Simulation summary

orthorhombic iron nickel germanide (FeNiGe$_{2}$) [Pmc2$_{1}$] by rSCAN (remark: doubtful: it includes the strain energy of another functional's geometry) -> formation energy per atom -0.08 eV/atom